At the DFT-PBEsol level, Al3InP4 [P-43m] (+1% biaxial strain in the (001) plane) shows a minimum optical phonon frequency ω_min at the Γ point (imaginary modes negative) of 91.95 cm⁻¹.
According to GFN1-xTB (tight binding), Cu2HgCl4 [I-42m] (remark: doubtful: it relaxed to a cell whose proportions differ from the given one's by over 8%) has a minimum optical phonon frequency ω_min at the Γ point (imaginary modes negative) of 60.97 cm⁻¹.
At the MACE-MPA-0 (machine-learned potential) level, AuCr2MnO4 [C2/m] shows a minimum optical phonon frequency ω_min at the Γ point (imaginary modes negative) of 48.54 cm⁻¹.
At the DFT-PBE level, ordered Cd0.25Zn0.75S0.5Se0.5 [P3m1] (keeping the MgZn3S2Se2 lattice) shows a minimum optical phonon frequency ω_min at the Γ point (imaginary modes negative) of 33.04 cm⁻¹.
According to MACE-MPA-0 (machine-learned potential), LiBSe2 [P3m1] has a minimum optical phonon frequency ω_min at the Γ point (imaginary modes negative) of 76.58 cm⁻¹.
At the SCC-DFTB (tight binding) level, carbon (C) [Fd-3m] (biaxial ε∥ = +1.2%, (001) plane) shows a minimum optical phonon frequency ω_min at the Γ point (imaginary modes negative) of 1348 cm⁻¹.
According to spline MEAM (force field), omega-phase titanium (uniaxial strain ε = +0.5% along [11-20]) has a minimum optical phonon frequency ω_min at the Γ point (imaginary modes negative) of 132.0 cm⁻¹.
According to SCAN, an ultrathin sheet of gallium telluride (GaTe) has a minimum optical phonon frequency ω_min at the Γ point (imaginary modes negative) of 45.93 cm⁻¹.
At the MACE-MPA-0 (machine-learned potential) level, Fe2Ni [Fm-3m] shows a minimum optical phonon frequency ω_min at the Γ point (imaginary modes negative) of 209.1 cm⁻¹.
At the DFT (r2SCAN) level, NiAl2 [P-3m1] (+1.5% biaxial strain in the (0001) plane, other dimensions held) shows a minimum optical phonon frequency ω_min at the Γ point (imaginary modes negative) of 171.6 cm⁻¹.
At the MACE-MPA-0 (machine-learned potential) level, HgBe2S3 [P63mc] shows a minimum optical phonon frequency ω_min at the Γ point (imaginary modes negative) of 27.35 cm⁻¹.
According to MACE-MPA-0 (machine-learned potential), Ge3Sb2Se3Te3 [C2/m] has a minimum optical phonon frequency ω_min at the Γ point (imaginary modes negative) of -86.34 cm⁻¹.
At the DFT (LDA) level, Ga2AlAsSb2 [P3m1] shows a minimum optical phonon frequency ω_min at the Γ point (imaginary modes negative) of 42.61 cm⁻¹.
According to DFT-PBE, hcp Sc [P63/mmc] (at 4.5 GPa) has a minimum optical phonon frequency ω_min at the Γ point (imaginary modes negative) of 138.8 cm⁻¹.
According to MACE-MPA-0 (machine-learned potential), Cd2Sn3O8 [C2/m] has a minimum optical phonon frequency ω_min at the Γ point (imaginary modes negative) of 88.00 cm⁻¹.
At the PET-OMAD-S (machine-learned potential) level, MgZn5Te6 [Pmm2] shows a minimum optical phonon frequency ω_min at the Γ point (imaginary modes negative) of 33.81 cm⁻¹.
At the DFT-PBE level, ordered Ge0.25Si0.75O2 [Cmmm] (biaxial ε∥ = +3%, (010) plane) shows a minimum optical phonon frequency ω_min at the Γ point (imaginary modes negative) of 220.3 cm⁻¹.
At the PET-OMat-S (machine-learned potential) level, CdHgSe2 [P-4m2] (-4.5% biaxial strain in the (001) plane) shows a minimum optical phonon frequency ω_min at the Γ point (imaginary modes negative) of 23.25 cm⁻¹.
At the DFT-PBEsol level, AgCu3O2 [R-3m] (under an applied pressure of 8 GPa) shows a minimum optical phonon frequency ω_min at the Γ point (imaginary modes negative) of 67.01 cm⁻¹.
According to DFT-PBE, hafnium germanate (HfGeO4) [P-4m2] (remark: doubtful) has a minimum optical phonon frequency ω_min at the Γ point (imaginary modes negative) of 15.41 cm⁻¹, an average ε∞ of 5.879 and a n∞ (orientational average) of 2.425.
According to PET-OMat-S (machine-learned potential), CoCuAl2 [P4/mmm] has a minimum optical phonon frequency ω_min at the Γ point (imaginary modes negative) of 148.5 cm⁻¹.
At the DFT-PBEsol level, Sc5InN6 [P2/m] shows a minimum optical phonon frequency ω_min at the Γ point (imaginary modes negative) of 126.3 cm⁻¹.
At the DFT (r2SCAN) level, MgHfAgTl [F-43m] shows a minimum optical phonon frequency ω_min at the Γ point (imaginary modes negative) of 88.75 cm⁻¹.
According to PBE+D3, lithium antimonide (Li3Sb) [Fm-3m] (keeping the Li3Bi lattice) has a minimum optical phonon frequency ω_min at the Γ point (imaginary modes negative) of 150.6 cm⁻¹.
At the PET-MAD-S 1.6 (machine-learned potential) level, Cu2AuAl [F-43m] shows a minimum optical phonon frequency ω_min at the Γ point (imaginary modes negative) of 112.5 cm⁻¹.
At the DFT (r2SCAN) level, ZrBeSi [P63/mmc] (biaxial ε∥ = -1.5%, (10-10) plane) shows a minimum optical phonon frequency ω_min at the Γ point (imaginary modes negative) of 186.0 cm⁻¹.
At the DFT-PBEsol level, ordered Cd0.25Zn0.75S0.75Se0.25 [Pm] (biaxial ε∥ = +1%, (001) plane) shows a minimum optical phonon frequency ω_min at the Γ point (imaginary modes negative) of 45.52 cm⁻¹, an average ε∞ of 6.412 and a n∞ (orientational average) of 2.532.
At the DFT-PBE level, ZnAl2 [P-3m1] (remark: doubtful: the k-mesh, or the interpolation on it, may be too coarse) shows a minimum optical phonon frequency ω_min at the Γ point (imaginary modes negative) of 87.02 cm⁻¹.
At the DFT-PBEsol level, TiCoNiAl [P4mm] shows a minimum optical phonon frequency ω_min at the Γ point (imaginary modes negative) of 155.2 cm⁻¹.
At the SevenNet-l3i5+D3(BJ) (machine-learned potential) level, Al4GeO8 [C2/m] shows a minimum optical phonon frequency ω_min at the Γ point (imaginary modes negative) of 162.3 cm⁻¹.
At the SevenNet-0 (machine-learned potential) level, Li2HfWO6 [R3] shows a minimum optical phonon frequency ω_min at the Γ point (imaginary modes negative) of 130.3 cm⁻¹.
According to MACE-MPA-0 (machine-learned potential), Ru2CSi [P21] has a minimum optical phonon frequency ω_min at the Γ point (imaginary modes negative) of 125.4 cm⁻¹.